Simulation summary

Task: estimate the GGA-PBEsol result for CrAlB$_3$ (chromium aluminum boride) [Cm, no. 8] (-3% (001) biaxial strain) (remark: doubtful).
Answer: electronic DOS in a window of about ±0.2 eV centered on the Fermi energy 0.178 states/eV per atom and strain energy 29.12 meV/atom

Q: What does r2SCAN+D3(BJ) give for HfSSe [P3m1, no. 156] (-1.5% (0001) biaxial strain)?
A: The theoretical E$_g$^dir is 1.269 eV.

Task: estimate the HSEsol result for InSbSe$_3$ [R3m, no. 160].
Answer: theoretical band-gap energy 0.77 eV
In experiments on InSbSe3 (α, orthorhombic), the band gap is 1.1 eV.

Task: estimate the GGA-PBEsol result for InGaPAs [Pm] (-1.5% biaxial strain in the (100) plane).
Answer: a-axis length 7.118 Å, lattice parameter b 4.005 Å, unit-cell edge length c 6.976 Å, density 5.144 g/cc, average nearest-neighbour interatomic distance 2.425 Å and min. In–1NN distance 2.505 Å

Task: estimate the r2SCAN meta-GGA result for TaWN2 [Pmm2] (-1.5% biaxial strain in the (001) plane).
Answer: longest center-to-vertex distance in the W coordination polyhedron 2.199 Å and perpendicular strain ε$_⊥$ along the (001) normal 0.985 %

Task: estimate the PBE+D3(BJ) result for LiW$_3$S$_6$ (lithium tungsten sulfide) [P-3m1, no. 164].
Answer: density 7.731 g/cc, average nearest-neighbour interatomic distance 2.429 Å, a-axis length 3.204 Å, unit-cell edge length c 18.14 Å and mean bond length between the W site and its 6 nearest neighbours 2.431 Å

Q: What does r2SCAN meta-GGA give for NbZr$_2$W$_3$N$_6$ (niobium zirconium tungsten nitride) [P3m1, no. 156]?
A: The atomic volume is 10.8 Å3/atom.

Q: What does SevenNet-0 (machine-learned potential) give for MgInAlO$_4$ (magnesium indium aluminum oxide) [R3m, no. 160]?
A: The lowest zone-center optical phonon frequency (negative if imaginary) is 111.4 cm^-1.

Q: What does DFT-LDA give for ZrHfO4 [I41/a] (remark: doubtful)?
A: The hole effective mass m$_h$* harmonically averaged over directions is 1.166 m_0.

Q: What does GGA-PBE give for NbP2 [I4/mmm] (on the lattice of NbAs2)?
A: The electronic DOS in a window of about ±0.2 eV centered on the Fermi energy is 0.499 states/eV per atom and the Fermi-surface average of v$_F$ is 7.616 10⁵ m/s.

Q: What does r2SCAN meta-GGA give for iron(II) oxide (FeO) [Fm-3m, no. 225]?
A: The a-axis length is 4.276 Å, the density is 6.102 g/cc and the average nearest-neighbour interatomic distance is 2.138 Å.
Measurements on it find a = 4.332 Å (rock-salt, cubic, 300 K, stoichiometric FeO) and a density of 6 g/cm³ (wuestite).

Task: estimate the GGA-PBEsol result for MnSnNP [P3m1, no. 156].
Answer: atomic volume 16.1 Å3/atom